{"compound": "Pr2Tb3Si4", "space_group": "#14", "method": "r2SCAN meta-GGA", "mean energy of a set of vacancies [eV]": 1.49}
{"compound": "ordered Hf0.5Zr0.5O2", "space_group": "#4", "method": "derived from HSE06, and from the study of self-trapping (r2SCAN, with the carrier's self-interaction removed), with any spin-orbit correction", "calculated band gap, with any spin-orbit shift, less the depth of the self-trapped hole's level [eV]": 4.07}
{"compound": "LiZnSb", "space_group": "#216", "method": "G0W0@r2SCAN, before the exciton", "calculated band gap by G0W0, before the exciton [eV]": 1.54}
{"compound": "CuHg2AlTe4", "space_group": "#31", "method": "HSE06 hybrid DFT", "calculated band gap [eV]": 0.95}
{"compound": "LaF3", "space_group": "#165", "method": "r2SCAN meta-GGA", "net moment [μB/atom]": 0.00}
{"compound": "Sm8Pd7CuSb16", "space_group": "#119", "system": "spin-unpolarized", "method": "r2SCAN meta-GGA", "volume [Å³/atom]": 24.1}
{"compound": "Mn15Ni16Sn", "space_group": "#225", "method": "r2SCAN meta-GGA", "energy of formation [eV/atom]": -0.27}
{"compound": "Li2Se2", "space_group": "#2", "method": "HSE06 hybrid DFT", "calculated least direct gap [eV]": 1.77}